When a nitrogen dangling bond with three Ga neighbours plus an added H atom, near the interface of a Si3N4 on GaN(1-100) stack (located in GaN, interface 2 at a distance of 1.1 Å) is calculated with HSE06 (remark: one site in one model; shallow levels aren't counted; a lower structure may be missing), the stable charge state across the GaN band gap is 0.00 e.